Formula; Space group; Case; Method; Electron effective mass m* [m₀]
rhombohedral MgCdSn2O6; R3; -; rSCAN; 0.25
YBiIn2O6; P-3m1; +4.5% biaxial strain in the (0001) plane, other dimensions held; PBEsol; 0.50